CoSbS (Pca21): calculated and measured properties

### Density
| source | value | notes |
|---|---|---|
| experiment | 7.02 g/cm³ | willyamite |
| r2SCAN+rVV10 | 7.17 g/cm³ | calculated |
| DFT (r2SCAN) | 7.09 g/cm³ | calculated |
| hybrid DFT (HSE06) | 7.161 g/cm³ | calculated |